With r²SCAN, we obtain for PrBi2O4I in P4/mmm, no. 123 a shortest Bi–O distance of 2.26 angstrom, a shortest Pr–O distance of 2.49 angstrom and a shortest Bi–I distance of 3.67 angstrom.

With r²SCAN+U, we obtain for HoCrTeO6 in P-31c, no. 163 a shortest Te–O distance of 1.93 angstrom, a shortest Cr–O distance of 1.99 angstrom and a shortest Ho–O distance of 2.28 angstrom.

Calculations on TiSnO4 in Cm, no. 8 with r²SCAN yield a shortest Ti–O distance of 1.84 angstrom and a shortest Sn–O distance of 2.03 angstrom.

With r²SCAN, we obtain for B20 RuGe in P213 a shortest Ru–Ge distance of 2.45 angstrom.

Calculations on MgInGaF6 in P312, no. 149 with r²SCAN yield a shortest Ga–F distance of 1.90 angstrom, a shortest Mg–F distance of 1.99 angstrom and a shortest In–F distance of 2.76 angstrom.

Calculations on chalcopyrite silver gallium diselenide with r²SCAN+rVV10 yield a shortest Ga–Se distance of 2.41 angstrom and a shortest Ag–Se distance of 2.63 angstrom.

With r²SCAN+U, we obtain for CaV4O10 in Pmm2, no. 25 a shortest V–O distance of 1.57 angstrom and a shortest Ca–O distance of 2.33 angstrom.

With r²SCAN+rVV10, we obtain for MgMnTe2 in P-4m2, no. 115 a shortest Mn–Te distance of 2.73 angstrom and a shortest Mg–Te distance of 2.78 angstrom.

With r²SCAN, we obtain for YbNi2P2 in I4/mmm, no. 139 a shortest Ni–P distance of 2.26 angstrom and a shortest Yb–P distance of 2.94 angstrom.

Calculations on Ca3Cu2O4Br2 in I4/mmm, no. 139 with r²SCAN+rVV10 yield a shortest Cu–O distance of 1.92 angstrom, a shortest Ca–O distance of 2.45 angstrom and a shortest Cu–Br distance of 2.97 angstrom.

With r²SCAN, we obtain for Cu2BS3 in Cc a shortest B–S distance of 1.91 angstrom and a shortest Cu–S distance of 2.23 angstrom.

Calculations on CaSnV2O8 in C2/m, no. 12 with r²SCAN yield a shortest V–O distance of 1.63 angstrom, a shortest Sn–O distance of 2.04 angstrom and a shortest Ca–O distance of 2.36 angstrom.

With r²SCAN, we obtain for Ca4HoO(BO3)3 in Cm, no. 8 a shortest B–O distance of 1.37 angstrom, a shortest Ho–O distance of 2.21 angstrom and a shortest Ca–O distance of 2.30 angstrom.

Calculations on Y3GeO7 in C222_1, no. 20 with r²SCAN yield a shortest Ge–O distance of 1.87 angstrom and a shortest Y–O distance of 2.18 angstrom.

With r²SCAN+rVV10, we obtain for Tl2(C2H2O4)(C2O4) in P2_1/c, no. 14 a shortest H–O distance of 1.03 angstrom, a shortest C–O distance of 1.22 angstrom and a shortest Tl–O distance of 2.72 angstrom.

With r²SCAN, we obtain for PdV2O6 in C2/c, no. 15 a shortest V–O distance of 1.66 angstrom and a shortest Pd–O distance of 1.97 angstrom.

Calculations on Cu2ZnSnTe2Se2 in C2, no. 5 with r²SCAN+rVV10 yield a shortest Cu–Se distance of 2.40 angstrom, a shortest Zn–Se distance of 2.47 angstrom, a shortest Cu–Te distance of 2.55 angstrom and a shortest Sn–Se distance of 2.60 angstrom.

Calculations on BaAsF5 in Pbcm, no. 57 with r²SCAN yield a shortest As–F distance of 1.80 angstrom and a shortest Ba–F distance of 2.66 angstrom.

With r²SCAN, we obtain for LiBaB3S6 in Cc, no. 9 a shortest B–S distance of 1.78 angstrom, a shortest Li–S distance of 2.46 angstrom and a shortest Ba–S distance of 3.19 angstrom.

With r²SCAN, we obtain for Fe5Si3 in P63/mcm a shortest Fe–Si distance of 2.33 angstrom and a minimum Fe–Fe interatomic distance of 2.34 angstrom.

With r²SCAN, we obtain for Cs3B6H12S4Br in P6_3mc, no. 186 a shortest B–H distance of 1.21 angstrom, a shortest B–S distance of 1.92 angstrom, a shortest Cs–H distance of 3.11 angstrom and a shortest Cs–Br distance of 3.61 angstrom.

Calculations on Ca2TiSn2O8 in C2/m, no. 12 with r²SCAN yield a shortest Ti–O distance of 1.97 angstrom, a shortest Sn–O distance of 2.04 angstrom and a shortest Ca–O distance of 2.30 angstrom.

With r²SCAN, we obtain for BaCa6O(PO4)4 in R-3m a shortest P–O distance of 1.53 angstrom, a shortest Ca–O distance of 2.36 angstrom and a shortest Ba–O distance of 2.82 angstrom.

With r²SCAN+rVV10, we obtain for MnGaAlSe4 in I-4, no. 82 a shortest Al–Se distance of 2.40 angstrom, a shortest Ga–Se distance of 2.41 angstrom and a shortest Mn–Se distance of 2.54 angstrom.

With r²SCAN, we obtain for Tl2V8O21 in C2/m, no. 12 a shortest V–O distance of 1.58 angstrom and a shortest Tl–O distance of 2.87 angstrom.

With r²SCAN, we obtain for BaPbF6 (barium hexafluoroplumbate(IV)) in R-3m, no. 166 a shortest Pb–F distance of 2.07 angstrom and a shortest Ba–F distance of 2.79 angstrom.

With r²SCAN, we obtain for Y3Pd20P6 in Fm-3m, no. 225 a shortest Pd–P distance of 2.37 angstrom and a shortest Y–Pd distance of 2.84 angstrom.

Calculations on WNiP2 in P6_3/mmc, no. 194 with r²SCAN yield a shortest Ni–P distance of 2.30 angstrom and a shortest W–P distance of 2.46 angstrom.

Calculations on ZnMoN2 in P6_3/mmc, no. 194 with r²SCAN yield a shortest Mo–N distance of 2.12 angstrom and a shortest Zn–N distance of 2.17 angstrom.

With r²SCAN, we obtain for Bi6SeO12 in R-3, no. 148 a shortest Se–O distance of 1.83 angstrom and a shortest Bi–O distance of 2.17 angstrom.

With r²SCAN+U, we obtain for BaCuFeF7 in Cc a shortest Cu–F distance of 1.84 angstrom, a shortest Fe–F distance of 1.88 angstrom and a shortest Ba–F distance of 2.68 angstrom.

Calculations on IrAsTe in P2_13, no. 198 with r²SCAN yield a shortest Ir–As distance of 2.52 angstrom and a shortest As–Te distance of 2.62 angstrom.